Calculated properties

tetragonal RhCo$_4$Ga$_5$ (P4/mmm) (-1% uniaxial strain parallel to [001]) was studied in DFT-r2SCAN, where its mean density of states in a window of roughly ±0.2 eV centred on E$_F$ equals 0.372 states/eV per atom, its spin polarization near E$_F$ equals 34.09 % and its max. atomic spin moment m$_s$ equals 0.588 μB.
cubic calcium hydride fluoride (F$\bar{4}$3m) was studied in WC, where its absorption edge at α = 10 μm⁻¹ equals 4.927 eV, its reflectance R at λ = 589 nm equals 7.679 %, its RI at 589 nm equals 1.767, its optical extinction coefficient at a wavelength of 589 nm equals 0.000, its RI at 193 nm equals 2.117 and its optical extinction coefficient at a wavelength of 193 nm equals 0.554.